First-principles data

amorphous In-Ga-Zn oxide (In:Ga:Zn = 2:3:1), O atom (bonded to 2 In and 1 Ga at 1.86 to 2.15 Å), defect-free, quenched sample 6 | r2SCAN with semicore states (remark: such values missed their lab check; a learned potential made the glass) | ¹⁷O quadrupolar coupling constant C_Q: 4.70 MHz
bare Si0.5Ge0.5(100), with buckled dimers (p(2×2)), P atom (bonded to 3 H, and to Si of the surface) of intact adsorbed PH3, coverage 0.82 per nm² | r2SCAN ΔSCF on r2SCAN+rVV10 geometries (remark: not checked against measurements; one random arrangement of the alloy) | P 2p3/2 CLS relative to P coordinated to 3 H in an isolated PH3 molecule: -0.23 eV | initial-state contribution to the phosphorus 2p3/2 chemical shift from phosphorus with 3 bonded hydrogen neighbours in PH3 vapour: 2.67 eV | final-state component ΔE_final of the P 2p3/2 shift from P bonded to 3 H in PH3 gas: -2.90 eV
BP (No. 216), tensile loading in the [111] direction, uniaxial stress state | r2SCAN | shortest B–P bond length at peak stress among bonds present in the unstrained crystal: 1.98 Å | max. B-P interatomic distance at max. stress (zero-strain neighbor list): 2.29 Å
S diffusion toward the bulk at the Ru(10-11) surface, 1.5 S atoms/nm² coverage, out of the favoured surface site into the favoured site 2.15 to 4.3 Å below the surface | RPBE + harmonic transition-state theory on rescaled rev-vdW-DF2 geometries and vibrations (remark: not checked against measurements; the saddle leads to a state with a displaced host atom) | decadic logarithm of the 200 °C rate coefficient in s⁻¹: -48.5 | decadic logarithm of the 300 °C rate coefficient in s⁻¹: -37.8 | decadic logarithm of the 400 °C rate coefficient in s⁻¹: -30.3